Formula  System  Functional  Remark  Shift of the top interface's electron barrier from the stoichiometric interface's [eV]
ferroelectric Pca2_1 Hf0.5Zr0.5O2(111) film sandwiched between Ru(0001) electrodes under short-circuit conditions  abrupt monodomain MFM stack, ordered alloy of 6 cation layers, hcp Ru strained to the ferroelectric, 1/4 additional O per terminal cation at the top electrode, P taken relative to cubic fluorite and pointing away from that electrode  TASK on r²SCAN+rVV10 geometries  not checked against measurements  0.07
ferroelectric Pca2_1 Hf0.5Zr0.5O2(001) film sandwiched between W(110) electrodes under short-circuit conditions  8 cation planes thick, ordered alloy, bcc W strained to fit the film, abrupt single-domain model, polarization counted from cubic fluorite, with 1 O removed for each outermost cation at its top interface, polarized toward the top interface  TASK on r²SCAN+rVV10 geometries  not checked against measurements  -1.67
ferroelectric Pca2_1 Hf0.5Zr0.5O2(001) film sandwiched between Mo(110) electrodes under short-circuit conditions  monodomain layer 8 cation planes thick, ordered cation sublattice, abrupt junctions, bcc Mo strained to be commensurate with the layer, P measured from cubic fluorite, O-rich upper interface (1/2 extra per outermost cation), polarized toward it  PBEsol on r²SCAN+rVV10 geometries  not checked against measurements  0.09
a shorted capacitor of tetragonal (P4mm) PbTiO3 (001) between SrO-ended SrRuO3(001) electrodes  17 cation planes thick, ending in TiO2, cubic perovskite SrRuO3 strained to fit the film, abrupt single-domain model, with Zr in place of all the outermost cations at its top interface, polarized toward the top interface  PBEsol on r²SCAN+rVV10 geometries  not checked against measurements; sensitive to spin; a band edge is near the Fermi level in r2SCAN+rVV10, so carriers may spill into the film; sensitive to spin in the reference capacitor; carriers spilled into the film in r2SCAN+rVV10, so barriers and fields reflect a pinned band edge, not the interface in the reference capacitor  0.15